Simulation summary

We ran HSE06 on a (11-20)-oriented KTaO$_{3}$ surface in R-3, rhombohedral (d$_{slab}$ = 5.4 Å) and found that its electron affinity (EA) is 1.20 eV.
We ran HSE06 on the (110) surface of BaCuAs in I41md (6.2 Å film) and found that its electron affinity (EA) is 2.32 eV.
We ran r2SCAN on the (010) surface of MgCdS2 in Cm (8.1 Å film) and found that its electron affinity (EA) is 3.60 eV.
When an ultrathin sheet of NaH$_{3}$O$_{2}$ in Pbca, orthorhombic (1L) is calculated with r²SCAN+D3(BJ), the electron affinity (EA) is 0.93 eV.